{"formula": "Na2LaYTe3S", "sg": "Pm, No. 6", "xc": "DFT (r2SCAN)", "atomic volume [Å3/atom]": 31.2}